First-principles data

Cd3Sn3Se2Te4 (C2/m) (on the lattice of Pb3Sn3Se2Te4) was studied in GGA-PBEsol, where its lowest optical phonon at the zone centre (negative if imaginary) equals -71.04 cm⁻¹. Within r²SCAN, Ta3Mn3Ir3Al2Tl (#44) (ε_biax = -0.75% in the (001) plane) is found to have a lowest optical phonon at the zone centre (negative if imaginary) of 96.57 cm⁻¹.